Simulation summary

According to DD-r²SCAN, Bi on In's site in zinc-blende InP (F-43m) (net spin 1 μB at charge +1 and 0 μB at charge 0) has a (+/0) CTL above the VBM of 0.77 eV and a (+/0) CTL below the CBM of 0.71 eV.

At the LAK on r²SCAN geometries level, an O atom (neighbours Ga at 1.91 Å (which has 5 O), In at 2.00 Å (5 O), In at 2.11 Å (6 O); 2.51 Å from the defect) at interstitial H (charge -1; as H on metal; nearest metals In at 1.8 Å, In at 1.9 Å, In at 2.9 Å, In at 3.0 Å and Ga at 3.7 Å) in amorphous indium gallium oxide with an atomic In:Ga ratio of 2:1 (remark: such values missed their lab check; a learned potential made the glass; usually not the lowest form at this charge; the sign means little, as η is near 1) shows a ¹⁷O NMR quadrupolar coupling parameter C_Q of -4.25 MHz and an asymmetry parameter of the nuclear quadrupole interaction of 0.97.

According to DFT (r2SCAN), nitrogen vacancy near the SiO₂/GaN(1-100) interface (depth in GaN = 0.5 Å relative to interface 1, first-shell neighbours 3×Ga, 1×Si) (remark: one site in one model; one charge is only metastable; the same calculation in HSE06 missed its lab check) has a (-1/-2) charge transition level above the VBM of GaN of 3.48 eV.

At the r²SCAN+rVV10 level, the band of the antisymmetric Hf-O stretch of OH bonded to two Hf (mixed with the Hf-O stretch of O bonded to two Hf; the lower in wavenumber of 2 such; 2 modes per cell) at the reacting site after the step O-HfCl3* + H2O → O-HfCl2(OH)* + HCl (earlier: HfCl4 binds at O-H and loses Cl as HCl) on a-HfO₂ surface at a coverage of 6.7 OH/nm² (cell area 1.2 nm²) (remark: one small patch, and a learned potential made the glass; the product may have lower forms) shows an average interatomic distance in the bonds that stretch of 2.148 Å and a bond-parallel Cartesian force constant k_∥ between the two bonded atoms of 6.9 eV/Å².

At the r²SCAN molecular dynamics level, one impact of a neutral 25 eV Ar atom on bare anatase TiO2(101) (incidence along the normal, b = 1.58 Å to O at the top and b = 0.10 Å to Ti at depth 0.9 Å below the top, aimed 0.1 Å from the highest Ti atom, slab at 0 K, depths referenced to the host's highest atom, positive below, negative above) (remark: one trajectory, not a mean) shows a projectile depth in the 1.2 fs snapshot of -3.37 Å, a projectile depth in the 7.1 fs snapshot of -2.72 Å, a projectile depth in the 13 fs snapshot of -2.07 Å, a projectile depth in the 18.9 fs snapshot of -1.43 Å, a projectile depth in the 26.3 fs snapshot of -0.72 Å and a projectile depth in the 29 fs snapshot of -0.56 Å.

According to hybrid DFT (HSE06), C on O's site next to Si on Al's site in alpha-Al2O3 (R-3c) (charge +2, spin 1/2, about C1 symmetry, nucleus: O with 4 Al at 1.86 to 2.12 Å, 2.53 Å from the atom with the most spin) has a Fermi contact hyperfine coupling a_iso of ¹⁷O of -23.0 MHz, a ¹⁷O dipolar hyperfine coupling T (A∥ = a_iso + 2T) of -8.93 MHz, a ¹⁷O quadrupolar coupling constant C_Q of 2.11 MHz, a nuclear quadrupole coupling asymmetry η of 0.23, a Voronoi atomic spin population ρ of 0.054 electrons and a l = 0 projected spin population in the atom's PAW sphere of 0.003 electrons.

At the transition-state theory with Eckart tunneling on r²SCAN-D4//ωB97X-D3(BJ) level, the gas-phase protolysis SiH(N(CH3)2)3 + CH3OH → Si(N(CH3)2)3(OCH3) + H2 (remark: the same calculation in ωB97M-V missed its lab check on rates) shows a log10 of the high-pressure-limit rate constant (cm³ molecule⁻¹ s⁻¹) at 100 °C of -31.3, a log10 of the high-pressure-limit rate constant (cm³ molecule⁻¹ s⁻¹) at 200 °C of -27.9, a log10 of the high-pressure-limit rate constant (cm³ molecule⁻¹ s⁻¹) at 300 °C of -25.6 and a log10 of the high-pressure-limit rate constant (cm³ molecule⁻¹ s⁻¹) at 400 °C of -24.0.

At the harmonic transition-state theory on optB88-vdW//rev-vdW-DF2 level, the reaction Cu(dmap)2* → Cu(CH3N(CH3)CH2C(CH3)O)(dmap)* + H* on Al/Cu-terminated θ-CuAl2(101) (dmap: 1-dimethylamino-2-propoxide) (remark: the same calculation in rev-vdW-DF2 missed its lab check on barriers; a bond is so stretched that an adsorbate may be little more than its pieces; the barrier may be far too high, as the path may not begin at the reactant's lowest pose; it probably has a faster way to split) shows a log10(k_f/s⁻¹) at 200 °C of -1.5, a log10(k_f/s⁻¹) at 300 °C of 1.1, a log10(k_f/s⁻¹) at 400 °C of 3.0 and a log10 of the site-normalized backward rate constant in s⁻¹ at unit coverages, 300 °C of 6.8.

At the r²SCAN+rVV10 level, the reaction Al-O + NH3 → Al-NH2 + H-O of one molecule with one Al-O bond in amorphous LaAlO₃ network (clean amorphous host at a representative Al–O bond (1.76 Å), attacked Al environment 4 O, leaving O environment 2 Al + 1 La at 120° and 134° to the bond) (remark: a learned potential made the glass) shows a Bader charge on the attacked Al atom of 2.46 e and a QTAIM charge of the leaving O atom of -1.63 e.

At the DFT (r2SCAN) level, the complex formed by Si-site Be and Si-site P in 4H-silicon carbide (4H polytype, charge -1, Cs symmetry, atom: the defect's P, with 4 C as neighbours) shows a highest local vibrational mode (LVM) frequency with only this atom allowed to move of 543 1/cm, a second-highest vibrational wavenumber from the single-atom partial Hessian (all other atoms frozen) of 512 1/cm and a lowest vibrational wavenumber from the single-atom partial Hessian (all other atoms frozen) of 488 1/cm.

At the DD-PBE0 on HSE06 geometries level, the complex formed by an Au substitutional and interstitial Fe in Si (silicon) (charge +1, spin 1, about Cs symmetry, nucleus: Si with 4 Si at 2.35 to 2.36 Å, 4.94 Å from the atom with the most spin) (remark: may be spin-contaminated; the isotropic part lacks core polarization) shows an isotropic hyperfine constant a(²⁹Si) of 7.45 MHz and a silicon-29 dipolar hyperfine coupling constant (A∥ − A_iso)/2 of 1.26 MHz.

According to optB88-vdW//rev-vdW-DF2, SiF₄(ads) → SiF₃(ads) + F(ads) on Mo₃Si(110) (Si termination, Si precoverage 14.8 nm⁻²) (surface cell area 1.35 nm²) (remark: the same calculation in rev-vdW-DF2 missed its lab check on clean surfaces' barriers; the layer has a lower arrangement that the search missed) has an E_TS − E_IS, with the adsorbed reactant as initial state of 1.03 eV, an E_TS − E(gas-phase reactant) of 0.69 eV and a ΔΔE_TS (covered − clean, each vs. gas phase) of 0.32 eV.

According to rev-vdW-DF2 on r²SCAN+rVV10 geometries, the reaction Zn-O + H2S → Zn-SH + H-O of one molecule with one Zn-O bond in amorphous InGaZnO4 (at one 1.97 Å bond picked for a low transition state and for a low product, with the attacked Zn bonded to 4 O, and the leaving O to 2 Zn and 2 In at angles of 84°, 113° and 166° to the bond) (remark: barely checked against measurements; a learned potential made the glass; other bonds change too; probably about 0.2 eV too low, to judge by coupled cluster on molecules; the search is unsure in glasses with a metal; includes the molecule's move from another atom, where it may react more easily; the attacked bond doesn't fully break) has a barrier to reaction from the molecule's energetically most favourable state beside the bond of 0.17 eV.

According to LAK ΔSCF on r²SCAN geometries, the nearest metal to an H on metal at an O vacancy holding one H (charge -1; with two electrons trapped on metals) in amorphous indium zinc oxide with an atomic In:Zn ratio of 1:5 (remark: not checked against measurements; a learned potential made the glass; most sites may ionize in a larger cell; some sites include a lasting rearrangement of the glass; most sites are probably less stable than at charge +1) has a Zn 2p binding energy shift scatter (1σ, 16 sites where the selected atom is Zn) of 0.28 eV.

At the rev-vdW-DF2 level, a Ru(CO)₂ adsorbate on Al-terminated RuAl(100) bearing 16.7 O atoms nm⁻² (surface cell area 1.07 nm²) (remark: this method missed its lab check on clean surfaces; the surface itself rearranges; the layer rearranges into a lower form than its reference; the layer has a lower arrangement that the search missed) shows a formation energy (reference phases: Ru(s), CH₄(g), H₂O(g), H₂(g)) of 3.60 eV.

According to r²SCAN on HSE06 geometries, Ca on Al's site next to Sc on Al's site in wurtzite AlN (P63mc) (charge +1, spin 1, about Cs symmetry, nucleus: N with 4 Al at 1.86 to 1.91 Å, 2.79 Å from the atom with the most spin, mean of 2 alike) has a C_Q(¹⁴N) of -0.12 MHz and a Voronoi atomic spin population ρ of 0.068 electrons.

According to HSE06 on r²SCAN geometries, an O atom (bonded to 2 In and 1 Zn; 1.66 Å from the defect) at interstitial H (charge +1; as a hydroxyl; nearest metals Zn at 2.3 Å, Zn at 2.4 Å, Zn at 2.8 Å, Zn at 2.9 Å and In at 2.9 Å) in amorphous InGaZnO_x (In/Ga/Zn molar ratio 1/3/6) (remark: such values missed their lab check; a learned potential made the glass) has a ¹⁷O NMR quadrupolar coupling parameter C_Q of 3.13 MHz.

According to DD-PBE0 on HSE06 geometries, O-site Se in m-zirconia (charge -1, spin 1/2, on the O site with 3 Zr at a mean 2.09 Å, about C1 symmetry, nucleus: Se with 4 Zr at 2.48 to 2.96 Å and 3 O at 2.68 to 2.79 Å, part of the defect, 2.49 Å from the atom with the most spin) has a Voronoi atomic spin population ρ of 0.010 electrons.

At the RPBE//r²SCAN+rVV10 level, the reaction HCl(g) → HCl(surface, split or whole) on germanium (110) surface, fully hydrogen-terminated with one H per top Ge atom, after adsorbing 0.7 HCl per nm² (1.36 nm² surface cell) (remark: r2SCAN+rVV10 missed its lab check on metals; a rebuilt layer, which a real surface needn't reach) shows an average ΔE of reaction over the coverage range from zero to the present coverage of 0.23 eV.

According to r²SCAN+rVV10, the reaction P2(g) → P2* (adsorption of a growth species) on clean AlAs(001)-c(4×4)β surface (1.28 nm² supercell) (remark: a bond of the slab itself opens) has a change in the cell's outward dipole (with the molecule adsorbed, from the slab before adsorption) of -0.05 e Å.

According to harmonic transition-state theory on rev-vdW-DF2, the reaction MoF5* → MoF4* + F* on Si-terminated tetragonal MoSi2(112) precovered with 6.5 CH3 per nm² (1.24 nm² cell) (remark: this method missed its lab check on clean surfaces' barriers; the layer has a lower arrangement that the search missed; the saddle has no imaginary mode on a rigid slab; the surface itself rearranges; the layer rearranges into a higher form than its reference, and a lower one may exist; may include a further rebuilding of the surface; may be too fast, as any rise to the separated fragments isn't counted) has a log10 of the reactive sticking coefficient at 300 °C, neglecting site blocking by the layer of -1.3.

At the DFT (r2SCAN) level, Nb-site Li in hexagonal NbB₂ (niobium diboride) (P6/mmm) (remark: not checked against measurements; the ideal crystal is unstable in this method) shows a defect formation energy of dissolved Li, chemical potentials fixed by bulk Li and bulk Nb of 0.10 eV.

At the LAK on r²SCAN geometries level, an O atom (bonded to 3 Ga at 1.84 to 1.94 Å) (the highest in coupling of 3 such) in amorphous form of Ga₂O₃ (quenched sample no. 7, free of defects) (remark: such values missed their lab check; a learned potential made the glass) shows a ¹⁷O NMR quadrupolar coupling parameter C_Q of 6.51 MHz.

At the rev-vdW-DF2 level, NiI* on Al-terminated Ni₂Al₃(10-11) shows a Bader net charge Q_ads of -2.18 e, an adsorption-induced work function change at a coverage of one adsorbate per 1.21 nm² of 0.38 eV and a top harmonic vibrational frequency of the adsorbed species of 230 1/cm.

According to HSE06 on r²SCAN+rVV10 geometries, a 6-layer stack of BN in Ab Ca Ab Ca Ab Bc stacking (stacking listed bottom to top, anions in uppercase) (remark: not checked against measurements) has a layer 6 character of the valence-band maximum (bottom layer = 1) of 0.00 %, a CBM at M vs. vacuum (top surface) of -0.840 eV, a CBM weight on layer 1 from the bottom of 0.00 %, a CBM weight on layer 2 from the bottom of 1 %, a CBM weight on layer 3 from the bottom of 9 % and a CBM weight on layer 4 from the bottom of 22 %.

At the LAK on r²SCAN geometries level, a Zn atom (bonded to 5 O; to 4 O without the defect; 3.35 Å from the defect) at interstitial H (charge +1; as a hydroxyl; nearest metals Zn at 2.4 Å, Zn at 2.5 Å, Zn at 2.7 Å, In at 2.8 Å and Zn at 3.0 Å) in amorphous indium zinc oxide with an atomic In:Zn ratio of 1:3 (remark: such values missed their lab check; a learned potential made the glass) shows a C_Q(⁶⁷Zn) of -23.0 MHz.

At the r²SCAN+rVV10 level, Al-site vanadium in cubic Al₄Sb₃As (P-43m) (alloy with an ordered atomic arrangement) shows a no. of unpaired electrons for defect charge 0 of 2, a no. of unpaired electrons for defect charge -1 of 3, an on-site magnetic moment of V in the 0 charge state, integrated over the PAW sphere of 2.09 μB and an on-site magnetic moment of V in the -1 charge state, integrated over the PAW sphere of 2.48 μB.

According to ωB97M-V/SMD//B3LYP-D4, Si-O bond rupture in Si(OH)₂F-OH induced by OH⁻ in aqueous solution (associative attack at 1 molar etchant, with 3 more water molecules included explicitly) (remark: this method missed its lab check) has a Gibbs free energy of activation ΔG‡ at 25 °C for the greatest climb from the reactants or any previously reached minimum of 49.6 kJ mol⁻¹, a log10 of the pseudo-first-order Eyring rate constant per bond in s⁻¹ at 25 °C and 1 mol/L etchant of 4.1 and an Eyring log(k_2/M⁻¹ s⁻¹) per bond at 25 °C and infinite dilution of 8.5.

At the optB86b-vdW on r²SCAN geometries level, vacancy-mediated Ge diffusion in cubic intermetallic RuTi (Pm-3m) (substitutional on the Ru site, paired with a Ru vacancy, chemical potentials limited by the elemental phases or spontaneous vacancy formation, competing compounds neglected) (remark: the same calculation in r2SCAN missed its lab check; an upper bound; diffusion in real samples may be far faster) shows an activation energy for diffusion including vacancy formation in the ruthenium-rich limit of 6.54 eV and an activation energy for diffusion including vacancy formation in the titanium-rich limit of 5.01 eV.

At the ωB97M-V//ωB97X-D3(BJ) level, the gas-phase dissociation P(NEt2)2(OH) → P(NEt2)(OH) + NEt2 (remark: not checked against measurements) shows a bond dissociation energy (BDE) at 0 K of 3.06 eV.

According to rev-vdW-DF2, the reaction Ru(CH2CHCHCH2)(PhEt)* → Ru(CH2CHCHCH2)* + PhEt* on Ru(10-15) precovered with 5.9 NH per nm² (1.69 nm² cell, PhEt: ethylbenzene) (remark: this method missed its lab check on clean surfaces' barriers; the barrier may be far too high, as the path may not begin at the reactant's lowest pose; the layer rearranges into a higher form than its reference, and a lower one may exist; the search may have missed a lower arrangement of the layer; the clean surface's value is doubtful) has a ΔΔE_TS (covered − clean, each vs. gas phase) of 2.49 eV.

According to DFT-PBEsol, diffusion of the Si self-interstitial along the coincidence interface of C54 TiSi2(001) with Ti-terminated TiN(111) (matched at 7:19 surface cells, rotated by 4.2°, TiN strained by -3.1% and -3.6%, with a the shortest axis and c the longest) (remark: the same calculation in r2SCAN missed its lab check; an idealized interface; not relaxed in its magnetic state; the interface was relaxed in a higher electronic state) has a point-defect segregation energy from bulk TiSi₂ (negative if exothermic) of -2.38 eV.